Compound, Space group, System, Method, Remark, Result
TaNb4Fe4Ge4 (100), "I4/m, tetragonal", -, r²SCAN, -, surface energy σ 2.1 J/m^2
Be3SiB2, "R-3m, rhombohedral", -, r²SCAN, -, formation enthalpy 0.0 eV per atom
YMgIr2Zn2, "Imm2, orthorhombic", -, r²SCAN, -, average volume per atom 17 Å^3/atom
TiW2O6, "P21/c, monoclinic", -, r2SCAN+U, -, computed direct band gap 0.60 eV
Pb2S, P63/mmc, -, r2SCAN+rVV10, -, formation enthalpy -0.2 eV per atom
CaMg2P2, P-3m1, -, diffusion Monte Carlo on cohesion (with LDA's fixed nodes), -, E_coh (DMC) 3.44 eV per atom
Yb2Si, Fm-3m, -, r²SCAN, the magnetic order is undecided, max. atomic moment 0.13 μ_B; magnetisation μ0M 0.03 T; energy gain of the FM state over the most stable alternative spin configuration 1 meV per magnetic atom
FeNiSbAs, Pmn21, (021) surface, r²SCAN, -, surface energy σ 0.8 J/m^2
LiCa6Ni3O12, "R32, rhombohedral", -, r²SCAN, -, shear modulus of elasticity 73 GPa; modulus of elasticity in tension 185 GPa
NiCr2ZrO6, "Pna21, orthorhombic", -, r2SCAN+U, -, max. atomic moment 2.37 μ_B; magnetisation μ0M 0.00 T; energy gain of the FM state over the most stable alternative spin configuration -42 meV per magnetic atom
CsEuYF7, Cm, -, r2SCAN+rVV10, -, formation enthalpy -4.0 eV per atom
GeSiN2S, C2, -, r2SCAN+rVV10, -, crystallographic density Dx 3.65 g/cm3; energy above the convex hull of competing phases 61 meV per atom; cohesive energy per atom 5.05 eV per atom